First-principles data

1. ZnO (P6_3mc), Zn vacancy at the threading screw dislocation (TSD) with b = c, b = [0001], line direction [0001], lowest-energy core found, one defect every 10.4 Å along the line: r2SCAN (remark: not checked against measurements) transition level above the bulk valence band (+1/0, at the core) 0.37 eV, transition level above the bulk valence band (0/-1, at the core) 0.95 eV, transition level above the bulk valence band (0/-1, in the bulk) 0.21 eV, transition level above the bulk valence band (-1/-2, in the bulk) 0.54 eV
2. fluorinated monoclinic HfO2(-111), with 18.3 F per nm², S atom (in F3S, which has no bond to the surface; bonded to 3 F) of reacted SF4 (split into F3S (with no bond to the surface) and F (on Hf)), coverage 0.76 per nm²: PBEsol ΔSCF on r2SCAN+rVV10 geometries (remark: not checked against measurements; the surface is metastable, as it has a lower form; other products may be lower; less sure, as electrons probably drifted into a level that the hole pulls down) core-level S 2p3/2 binding-energy shift (relative to S bonded to 4 F in gaseous SF4) 0.53 eV
3. a-In-Ga-O (cation ratio In:Ga = 1:1), Ga atom (with a share of the trapped electrons; neighbours O at 1.89 and 2.03 Å; H at 1.70 Å; nearest metal In at 2.64 Å; 1.53 Å from the defect) at an O vacancy holding one H (charge -1; as H on metal; the missing O was bonded to 3 In and 1 Ga; nearest metals Ga at 1.5 Å, In at 2.4 Å, In at 2.4 Å, In at 2.5 Å and Ga at 3.6 Å): r2SCAN (remark: not checked against measurements; a learned potential made the glass; it may ionize in a larger cell; metals trap two of the electrons, and in HSE06 such forms are almost never as stable as charge +1; without the cell's charged background, about 0.2 eV higher per unit of positive charge; with the core hole its sign may differ) initial-state Ga 1s binding-energy shift (relative to its element's mean in the defect-free film) 0.48 eV, initial-state Ga 1s binding-energy shift (relative to the same atom without the defect) -0.12 eV
4. diamond cubic Si (Fd-3m), In on Si's site next to interstitial Cr, charge 0, spin 5/2, about C3v symmetry, nucleus: Si with 3 Si at 2.33 to 2.37 Å, 1 In at 2.60 Å and 1 Cr at 2.81 Å, 2.81 Å from the atom with the most spin, mean of 3 alike: DD-PBE0 on HSE06 geometries (remark: the isotropic part lacks core polarization) isotropic ²⁹Si hyperfine coupling a -0.37 MHz, axial ²⁹Si hyperfine coupling b (A∥ = a + 2b) -1.54 MHz